{"compound": "Co₆Zn₂CN", "space_group": "P4/mmm", "method": "DFT (r2SCAN)", "enthalpy of formation [eV per atom]": 0.03}
{"compound": "CaNi₃ZnAl", "space_group": "P2/m", "method": "DFT (r2SCAN)", "bulk modulus B [GPa]": 113}
{"compound": "NaPt₄S₈", "space_group": "R-3m", "method": "DFT (r2SCAN)", "bulk modulus B [GPa]": 32}
{"compound": "Zr₂NiGe", "space_group": "P2₁/m", "method": "DFT (r2SCAN)", "ρ [g/cm3]": 7.27, "energy relative to competing phases [meV/atom]": 44, "atomization energy per atom [eV per atom]": 5.68, "DOS(E_F) [per eV per atom]": 0.79}